We ran GGA-PBEsol on Pb2Si2Ge3C in Fmm2 (remark: doubtful: the cell and its end members may not have kept one structure) and found that its mixing energy relative to PbSiGe₂ and PbSiC₂ in the P-4m2 structure is 76.17 meV per atom.